Simulation summary

Crystal  Space group  Functional  Result
Ca2HfPt4Ge3  P-4m2  r2SCAN  magnitude of the Hf quadrupole coupling constant 361 MHz; highest nuclear quadrupole resonance frequency of hafnium 77.3 MHz
HgOsCl6  C2/c  r2SCAN+rVV10  magnitude of the Os quadrupole coupling constant 357 MHz; highest nuclear quadrupole resonance frequency of osmium 182 MHz
MnAuBr6  C2/m  r2SCAN+U+rVV10  magnitude of the Au quadrupole coupling constant 61.4 MHz; highest nuclear quadrupole resonance frequency of gold 30.7 MHz
La2Ir3AuGa4  P-4m2  r2SCAN  magnitude of the Au quadrupole coupling constant 167 MHz; highest nuclear quadrupole resonance frequency of gold 83.3 MHz
HgAu2Se2  C2/m  r2SCAN+rVV10  magnitude of the Au quadrupole coupling constant 643 MHz; highest nuclear quadrupole resonance frequency of gold 322 MHz
Ba6AuZn2N  P21/c  r2SCAN  magnitude of the Zn quadrupole coupling constant 3.37 MHz; highest nuclear quadrupole resonance frequency of zinc 0.941 MHz; EFG tensor eigenvalue V_zz for N -0.60 ×10²¹ V/m²; η of the EFG at N 0.65; magnitude of the N quadrupole coupling constant 0.298 MHz; highest nuclear quadrupole resonance frequency of nitrogen 0.272 MHz
Sc3AuN  R-3c  r2SCAN  magnitude of the Au quadrupole coupling constant 176 MHz; highest nuclear quadrupole resonance frequency of gold 88.1 MHz
Ba2IrO3  Immm  r2SCAN  magnitude of the Ir quadrupole coupling constant 262 MHz; highest nuclear quadrupole resonance frequency of iridium 132 MHz
Hf3MnIr2  P4/mmm  r2SCAN  magnitude of the Ir quadrupole coupling constant 261 MHz; highest nuclear quadrupole resonance frequency of iridium 130 MHz
Ti8V2Ir  C2/m  r2SCAN  magnitude of the Ir quadrupole coupling constant 50.5 MHz; highest nuclear quadrupole resonance frequency of iridium 25.3 MHz
La2Ni3IrGa4  P-4m2  r2SCAN  magnitude of the Ir quadrupole coupling constant 226 MHz; highest nuclear quadrupole resonance frequency of iridium 113 MHz
BaAuVTe3  P21/m  r2SCAN+rVV10  magnitude of the Au quadrupole coupling constant 209 MHz; highest nuclear quadrupole resonance frequency of gold 106 MHz
Ba3Mg4Zn4  I-43m  r2SCAN  magnitude of the Mg quadrupole coupling constant 2.17 MHz; highest nuclear quadrupole resonance frequency of magnesium 0.652 MHz; EFG tensor eigenvalue V_zz for Zn -3.39 ×10²¹ V/m²; magnitude of the Zn quadrupole coupling constant 9.99 MHz; highest nuclear quadrupole resonance frequency of zinc 3.00 MHz
BaAuSbTe3  P21/m  r2SCAN+rVV10  magnitude of the Au quadrupole coupling constant 73.9 MHz; highest nuclear quadrupole resonance frequency of gold 41.9 MHz
CsHgNbCl6  P312  r2SCAN+rVV10  magnitude of the Hg quadrupole coupling constant 31.6 MHz; highest nuclear quadrupole resonance frequency of mercury 15.8 MHz
Sc2IrPt3Sn4  P-4m2  r2SCAN  magnitude of the Ir quadrupole coupling constant 249 MHz; highest nuclear quadrupole resonance frequency of iridium 125 MHz
Ta2CuAu  P4mm  r2SCAN  magnitude of the Au quadrupole coupling constant 92.3 MHz; highest nuclear quadrupole resonance frequency of gold 46.2 MHz
Sr2IrAu3Ge4  P-4m2  r2SCAN  magnitude of the Ir quadrupole coupling constant 78.4 MHz; highest nuclear quadrupole resonance frequency of iridium 39.2 MHz
Zr2Ir2Au  P4/mbm  r2SCAN  magnitude of the Ir quadrupole coupling constant 264 MHz; highest nuclear quadrupole resonance frequency of iridium 133 MHz; EFG tensor eigenvalue V_zz for Au 28.1 ×10²¹ V/m²; η of the EFG at Au 0.00; magnitude of the Au quadrupole coupling constant 371 MHz; highest nuclear quadrupole resonance frequency of gold 186 MHz
SrAuTeO6  C2  r2SCAN  magnitude of the Au quadrupole coupling constant 127 MHz; highest nuclear quadrupole resonance frequency of gold 69.0 MHz; η of the EFG at Te 0.06
Zr2AuSb3  P-4m2  r2SCAN  magnitude of the Au quadrupole coupling constant 271 MHz; highest nuclear quadrupole resonance frequency of gold 136 MHz
TiRuRhPt  Pmmm  r2SCAN  magnitude of the Ru quadrupole coupling constant 29.2 MHz; highest nuclear quadrupole resonance frequency of ruthenium 7.90 MHz; EFG tensor eigenvalue V_zz for Pt -6.25 ×10²¹ V/m²; η of the EFG at Pt 0.30
TiPd6Au2  Fmmm  r2SCAN  magnitude of the Au quadrupole coupling constant 123 MHz; highest nuclear quadrupole resonance frequency of gold 61.3 MHz
Cu2AuSi  Pnma  r2SCAN  magnitude of the Au quadrupole coupling constant 202 MHz; highest nuclear quadrupole resonance frequency of gold 107 MHz